When InAl4GaN6 (space group P3m1) (+3% (10-10) biaxial strain, out-of-plane dimension fixed) is calculated with PET-OMAD-S (machine-learned potential), the energy relative to the unstrained cell is 25.88 meV/atom and the mean in-plane stress, positive in tension is 11.44 GPa. We ran SevenNet-0 (machine-learned potential) on cadmium germanium arsenide (CdGeAs2) (space group Amm2) (ε_biax = -1% in the (001) plane) and found that its volume is 27 Å³ per atom.